Calculated properties

ωB97M-V/C-PCM//B3LYP-D4 gives aqueous-phase scission of the silicon–oxygen bond in Si(OH)F₂-OSiH₃ (a molecular model for SiO₂) by H₃PO₄ (6 additional explicit H₂O, etchant at 1 mol L⁻¹, associative reaction path) (remark: this method missed its lab check) a ΔG_RC relative to isolated reactants (T = 25 °C) of 25.2 kJ/mol, a ΔG of TS1 for Si-O bond formation at 25 °C with respect to the separate reactants of 39.4 kJ/mol, a Gibbs free energy of the first intermediate (adduct) relative to the separated reactants at 25 °C of 37.0 kJ/mol, a relative free energy at 25 °C of the adduct formed as the second intermediate, with the sum of the isolated reactants set to zero of 71.6 kJ/mol and a ΔG(separated reactants → product complex) at 25 °C of 51.2 kJ/mol. HISS predicts that interstitial O atom in the vicinity of the a-HfO₂/a-In₃GaZn₂O₈ interface (depth 1.0 Å in a-HfO₂ from interface 1, q = +2: 2 Hf, 1 O and 1 Zn neighbours, q = -2: 1 Hf, 1 In and 1 Zn neighbours) (remark: one site in one model; includes a wider rearrangement of the stack; the defect moves or rebonds away from this site; not converged with the cell's size; the same calculation in HSE06 missed its lab check) has a defect effective U parameter centered on charge state +1 of 0.98 eV. RPBE gives a Si dangling bond (backed by three C) near the interface of SiO2 on 4H-SiC(1-100) (0.2 Å into the 4H-SiC from interface 1, total charge 0, reaction: Si• + HF → Si-F + H) (remark: one path at one site in one model; the released atom ends up bonded, not free; not checked against measurements) an IS energy referenced to the separated reactants, neutral dangling bond and gas-phase HF of -0.11 eV. r2SCAN on r2SCAN+rVV10 geometries predicts that intact adsorbed SiF4 on hydroxylated monoclinic ZrO₂(1̄11) surface (4.5 bridging OH/nm²) (adsorption density 0.75 nm⁻²) (remark: a bond of the surface opens) has an adsorbate-induced vacuum level shift relative to the adsorbate-free surface of 0.85 eV. r2SCAN ΔSCF on r2SCAN+rVV10 geometries predicts that a C atom (bonded to H and 2 C, and to Si of the surface) of intact adsorbed Pt(MeCp)Me3 on unpassivated silicon (100) in the p(2×2) tilted-dimer structure (adsorption density 0.85 nm⁻²) (remark: not checked against measurements; partly dissociated, with a bond stretched by over 18%; at best metastable, as a reacted form is lower) has a core-level C 1s binding-energy shift (relative to C bonded to H, 2 C and Pt in gaseous Pt(MeCp)Me3, 1.41, 1.43 and 2.33 Å from its heavy neighbours) of -0.82 eV and an initial-state part of the C 1s shift (relative to C bonded to H, 2 C and Pt in gaseous Pt(MeCp)Me3, 1.41, 1.43 and 2.33 Å from its heavy neighbours) of 0.59 eV. harmonic transition-state theory on r2SCAN+rVV10//rev-vdW-DF2 gives the reaction SiH3N(CH3)2* → SiH2N(CH3)2* + H* on Co/Si-terminated CoSi(100) precovered with 3.4 CH2CHCH2 per nm² (1.17 nm² cell) (remark: the same calculation in rev-vdW-DF2 missed its lab check on clean surfaces' barriers; an adsorbed state may be short-lived; it may split as it lands; the barrier may be too high, as the path starts above the reactants' lowest state; the layer rearranges into a higher form than its reference, and a lower one may exist; the slab's lower magnetic state isn't used; may be too fast, as any rise to the separated fragments isn't counted) a log10(k_1/s⁻¹), forward step, T = 200 °C of 8.6, a log10(k_1/s⁻¹), forward step, T = 300 °C of 9.3 and a log10(k_1/s⁻¹), forward step, T = 400 °C of 9.8. r2SCAN with HSE06 band edges gives a platinum atom occupying a germanium lattice site (Pt_Ge) in rutile germanium dioxide (space group #136) (remark: a charge may not be stable; a further charge may be stable) a highest stable charge q of 2 e. DD-RSH-CAM gives a carbon atom occupying an yttrium lattice site (C_Y) in trigonal yttrium oxyfluoride (remark: the carriers may be the host's own; a charge may not be stable; this method missed its lab check) a q_min (lowest stable charge state) of -5 e. DFT (PBEsol) gives diffusion of the Si vacancy along the coincidence interface of tetragonal MoSi2(110) with Ta-terminated WC-type TaN(0001) (4:9 surface unit cells, twist angle 0.1°, in-plane strain in TaN of 2.8% and 2.5%) (remark: the same calculation in r2SCAN missed its lab check; an idealized interface) a migration barrier in the easiest direction minus the bulk's, plus the segregation energy of -0.75 eV. r2SCAN molecular dynamics gives the W knock-on in tungsten diselenide (2H polytype (6 Se neighbours), 150-atom box at 0 K on the r2SCAN+rVV10 lattice, knock-on velocity parallel to [1 -0.71 -0.29 -0.73], 24° from head-on at a bonded neighbour, clearing the Se atom 2.3 Å ahead by 1.0 Å, single 27.1 eV knock-on run) a recoil atom displacement after 95.34 fs of 2.78 Å, a recoil atom displacement after 140.98 fs of 3.51 Å, a recoil atom displacement after 209.9 fs of 3.99 Å, a recoil atom displacement after 317.77 fs of 4.27 Å, a recoil atom displacement after 469.7 fs of 3.80 Å and a recoil atom displacement after 709.7 fs of 3.89 Å. LAK on r2SCAN geometries predicts that an O atom (bonded to 1 In, 1 Ga and 2 Zn; 3.21 Å from the defect) at an O vacancy holding one H (charge +1; as H on metal; the missing O was bonded to 2 In and 2 Zn; nearest metals Zn at 1.9 Å, Zn at 2.0 Å, In at 2.2 Å, In at 2.4 Å and Ga at 3.3 Å) in amorphous In-Ga-Zn oxide (In:Ga:Zn = 5:1:3) (remark: such values missed their lab check; a learned potential made the glass) has a ¹⁷O QCC (C_Q) of -1.84 MHz. r2SCAN meta-GGA gives an O atom (bonded to 1 Ga and 2 Zn; 3.31 Å from the defect) at an O vacancy holding one H (charge -1; as H on metal; the missing O was bonded to 1 Ga and 3 Zn; nearest metals Zn at 1.8 Å, Zn at 1.9 Å, Zn at 1.9 Å, Ga at 2.3 Å and Zn at 3.2 Å) in non-crystalline Ga-Zn oxide of metal composition Ga:Zn = 1:2 (remark: such values missed their lab check; a learned potential made the glass; metals trap two of the electrons, and in HSE06 such forms are almost never as stable as charge +1) a ¹⁷O QCC (C_Q) of -3.53 MHz and a quadrupolar asymmetry parameter η_Q of 0.72. DD-r2SCAN gives the cadmium-lithium pair (Cd_Ga–Liᵢ) in gallium nitride (most stable geometry for each charge state) (remark: not checked against measurements) a relaxation volume at charge +1, Fermi level at the top of the valence band of 12.8 Å³, a relaxation volume at charge +1, Fermi level at the bottom of the conduction band of 18.9 Å³, a change in formation energy per unit tensile biaxial strain in the (001) plane for charge state +1 with the Fermi level at the valence band maximum of -246 meV/%, a rate of change of the formation energy with uniaxial-stress tensile strain along [100], q = +1, Fermi energy at the valence band edge, lowest value over orientations of -101 meV/% and a maximum strain derivative of the defect formation energy over orientations, uniaxial tension along [100], charge state +1, Fermi level at the VBM of -74 meV/%. PBEsol ΔSCF on r2SCAN+rVV10 geometries predicts that a C atom (in C6H17N2OZr; bonded to 3 H and C; one of 2 alike) of the adsorbed product of the step O-Zr(NEtMe)3* + H2O → O-Zr(NEtMe)2(OH)* + HNEtMe (earlier: Zr(NEtMe)4 binds at O-H and loses NEtMe as HNEtMe) on (0001) face of hexagonal-phase La₂O₃ after hydroxylation, with OH at an areal density of 10.0 nm⁻² (adsorption density 0.83 nm⁻²) (remark: its lab check passed, but had no case like this; one of several forms of this termination; the surface is metastable, as it has a lower form; the product may have lower forms; a little less sure, as it converged slowly) has a C 1s BE (vs. E_vac of the adsorbate-free surface, one-point calibration to experiment) of 288.91 eV. DD-PBE0 on HSE06 geometries predicts that the indium-niobium pair (In_Sn–Nb_Sn) in rutile tin dioxide (space group #136) (charge +1, spin 1/2, about Cs symmetry, nucleus: Nb with 6 O at 1.90 to 2.05 Å, part of the defect, 5.02 Å from the atom with the most spin) (remark: transition-metal guests' couplings missed their lab check) has a ⁹³Nb Fermi contact hyperfine coupling a_iso of 0.05 MHz and an anisotropic hyperfine constant b of ⁹³Nb (A∥ = a + 2b) of 0.14 MHz. PBE0-D3(BJ)//ωB97X-D3(BJ) gives the gas-phase oxidative addition of HI to the iridium complex Ir(hfac)(CO)₂, yielding IrH(hfac)I(CO)₂ (hfac: hexafluoroacetylacetonate) (remark: the same calculation in ωB97M-V missed its lab check on transition metals' reaction enthalpies; the path may end in a higher isomer of the product) an enthalpy change of the reaction at 298 K of -67.1 kJ/mol. rev-vdW-DF2 gives HCHO* → HCO* + H* on Ru(0001) precovered with 2.9 tmm nm⁻² (1.02 nm² cell, tmm: trimethylenemethane) (remark: not checked against measurements; an adsorbed state may be short-lived) an energy of reaction with all species adsorbed separately of -0.26 eV. r2SCAN meta-GGA gives Be migration by the vacancy mechanism in OsAl (space group Pm-3m) (on Os's site, paired with a vacancy of Os) a beryllium Bader net charge in the minimum-energy state of 0.76 e, a μ(Be) in the lowest-energy state of 0 μB, a ground-state relaxation volume of -2.4 Å³, a shortest Be–Al interatomic distance in the most stable configuration of 2.52 Å and a shortest Be–Os interatomic distance in the most stable configuration of 2.72 Å. HSE06 hybrid DFT predicts that the magnesium-oxygen pair (Mg_Al–O_N) in aluminum nitride (charge +1, spin 1/2, about Cs symmetry, nucleus: Mg with 3 N at 1.98 to 2.21 Å and 1 O at 2.02 Å, part of the defect, 2.21 Å from the atom with the most spin) (remark: the sign means little, as η is near 1) has a ²⁵Mg quadrupolar coupling constant C_Q of -17.6 MHz and an electric field gradient asymmetry parameter of 0.98. HISS gives a phosphorus monovacancy (V_P) in gallium phosphide (N↑ − N↓ equivalent to 1 μB at q = -2 and 0 μB at q = -3) (remark: one charge is never the lowest (negative U); the same atoms are lower as another defect; the carrier changes its orbital on the way; one vibration describes it poorly; such barriers missed their lab check, and real ones can be far lower) a ΔE_b for electron capture, q = -2 (classical, from potential energy curves along the configuration coordinate) of 0.26 eV. HSE06 on r2SCAN+rVV10 geometries gives wz-BeO with a cation-site Zn concentration of 25% (fully relaxed, single Be₃₆Zn₁₂O₄₈ SQS) (remark: this method missed its lab check) a computed energy gap (counting any defect levels) of 5.94 eV. transition-state theory on r2SCAN+rVV10 predicts that the reaction F* + H* → HF(g) (recombinative desorption) at two bonded surface atoms (Ge-F and Sn-H) on H/Ge(110) surface, H-covered everywhere but the reaction site (A = 1.36 nm² per surface cell) (remark: this method missed its lab check on barriers) has a log10 k (k in s⁻¹) at 300 °C of -3.5, a log10 k (k in s⁻¹) at 400 °C of -1.1 and a log10 k (k in s⁻¹) at 500 °C of 0.8. rev-vdW-DF2//r2SCAN+rVV10 gives adsorbed BF₃ on a bare monoclinic HfO₂ (001) surface (non-dissociative adsorption, θ = 0.95 nm⁻²) (remark: not checked against measurements; partly dissociated, with a bond stretched by over 18%; the surface is metastable, as it has a lower form; at best metastable, as a reacted form is lower in r2SCAN+rVV10; a bond of the surface opens) an adsorbate binding energy E_b (more negative = stronger binding) of -2.61 eV. PBEsol ΔSCF on r2SCAN+rVV10 geometries gives an O atom (in C3H9O5Si; bonded to C and Si; accepting an H bond from O; one of 2 alike) of the adsorbed product of the step O-SiMe(OMe)2* + O3 → O-Si(OMe)2(OOOMe)* (earlier: SiMe(OMe)3 binds at O-H and loses OMe as MeOH) on α-cristobalite SiO2(101) with 4.9 single silanols per nm² (coverage 0.61 per nm²) (remark: its lab check passed, but had no case like this; the product may have lower forms) an O 1s BE (vs. E_vac of the adsorbate-free surface, one-point calibration to experiment) of 538.61 eV and an O 1s binding energy shift relative to the substrate peak of 0.67 eV.